We ran r2SCAN on the (1 0 0) face of Ti₂Pt [I4/mmm] (7.8 Å film) and found that its avg. NN distance rNN is 2.645 Å, its z_max − z_min of the slab's atomic positions is 6.188 Å and its shortest interatomic distance is 2.586 Å.
We ran r2SCAN+rVV10 on a sheet of RhMnSe4 [P2/m] (1 layer) and found that its avg. NN distance rNN is 2.470 Å, its thickness between the outermost atoms is 2.911 Å, its cell length a is 3.518 Å and its b lattice parameter is 5.931 Å.
When the (0 0 1) face of LiO₂ [Pbca] (11.0 Å film) is calculated with r2SCAN, the avg. NN distance rNN is 1.551 Å, the z_max − z_min of the slab's atomic positions is 9.864 Å and the shortest interatomic distance is 1.332 Å.
When the (1 1 0) face of SrLaAgIn [F4̄3m] (5.5 Å film) is calculated with r2SCAN, the avg. NN distance rNN is 3.120 Å, the z_max − z_min of the slab's atomic positions is 3.820 Å and the shortest interatomic distance is 3.047 Å.